formula, symmetry, case, functional, remark, result
ZrMoGe, Pnma, "(001) face, 16.6 Å film", r²SCAN-L, -, electron work function 4.08 eV
Hf7C3, R-3m, "Zr replacing Hf (Zr_Hf) (site 4 of 4), 1 in 28", MS0, -, "near-Fermi-level density of states (DOS, window half-width ≈ 0.4 eV) 0.557 states/eV per atom"
RbLiSe, P4/nmm, "(100) surface, 20.5 Å film", vdW-DF-C09, doubtful: it includes the strain energy of another functional's geometry, surface energy per unit area 0.53 J/m²
BaMnP2Se8, P-3, "(10-10) face, 5.3 Å film", PBEsol+SOC, doubtful, net spin moment 0.33 Bohr magnetons per atom
Y3CuAl3Ge2, P-62m, "(10-10) face, 12.0 Å film", HSE, -, "near-Fermi-level density of states (DOS, window half-width ≈ 0.2 eV) 0.359 states/eV per atom"
Zr4CoGa, P4/mcc, "(110) face, 9.2 Å film", HSE, -, theoretical energy band gap 0.00 eV
YRh4Ga6, P-6m2, "Co substituting for Rh (10-fold site), 1 in 12", r²SCAN+rVV10, doubtful: it includes the strain energy of another functional's geometry, ΔE_sub 1.28 eV
Hg3SSeTe, Imm2, "neutral Se-on-Te antisite defect (Se_Te), 30-atom cell", BLYP, -, theoretical gap between the highest occupied and lowest unoccupied levels 0.000 eV